First-principles data

According to DFT-PBEsol, the A step (close-packed, with a square microfacet) on the (111) surface of Pt (Fm-3m) (unreconstructed, one layer high, from the vicinal (335) surface with terraces 8.8 Å wide) has a relaxation-induced lowering of the step energy E_step per repeat unit along the edge of 215 meV, an additional missing neighbours per period along the step compared with the terraces (within 3.32 Å) of 2, a period along the step edge of 2.77 Å and a step height h of 2.26 Å.
At the DFT-PBEsol level, the step along [010] on the (100) surface of Ni (Fm-3m) (unreconstructed, one layer high, from the vicinal (701) surface with terraces 12.1 Å wide) shows a relaxation-induced lowering of the step energy E_step per repeat unit along the edge of 61 meV, an additional missing neighbours per period along the step compared with the terraces (within 2.94 Å) of 2, a period along the step edge of 3.46 Å and a step height h of 1.73 Å.